formula & system & method & remark & result \\
\hline
nickel–antimony neutral-atom pair in isolation & collision: head-on, energy: CM frame, electronic state: lowest found & scalar-relativistic Hartree-Fock & not checked against measurements & distance of closest approach (at 3 eV) 2.007 Å; distance of closest approach (at 10 eV) 1.674 Å; distance of closest approach (at 30 eV) 1.398 Å; distance of closest approach (at 100 eV) 1.110 Å; distance of closest approach (at 300 eV) 0.869 Å; distance of closest approach (at 1000 eV) 0.624 Å \\
theta-Al$_{2}$O$_{3}$ & vacancy on the Al sublattice (V$_{Al}$), charge -1, spin 1, on the Al site with 4 O at a mean 1.77 Å, about C2h symmetry, nucleus: O with 2 Al at 1.89 Å, with the most spin, mean of 2 alike & r2SCAN on HSE06 geometries & in a test radical the isotropic part was over 25% off the all-electron value & isotropic ¹⁷O hyperfine coupling a -51.2 MHz; axial ¹⁷O hyperfine coupling b (A∥ = a + 2b) -63.8 MHz \\
a-InGaZnO$_{4}$ (cooling rate 3 K/ps) & O atom (bonded to 1 In, 1 Ga and 1 Zn; 3.94 Å from the defect) at interstitial H (charge -1; as a hydroxyl; nearest metals Zn at 2.3 Å, Ga at 2.3 Å, In at 2.5 Å, Ga at 2.8 Å and In at 2.8 Å) & LAK on r2SCAN geometries & such values missed their lab check; a learned potential made the glass; it may ionize in a larger cell; metals trap two of the electrons, and in HSE06 such forms are almost never as stable as charge +1 & quadrupole coupling C_Q of ¹⁷O -3.98 MHz \\
ThCr2Si2-type Ru$_{2}$BaAs$_{2}$ & r2SCAN-optimized geometry & DFT-r2SCAN & - & ballistic conductance per area (across the (001) plane) 0.206 ×10¹⁵ S/m²; ballistic conductance per area (across the (100) plane) 0.305 ×10¹⁵ S/m²; ballistic conductance per area (across the (110) plane) 0.295 ×10¹⁵ S/m²; ballistic conductance per area (across the (101) plane) 0.300 ×10¹⁵ S/m²; ballistic conductance per area (across the (111) plane) 0.291 ×10¹⁵ S/m² \\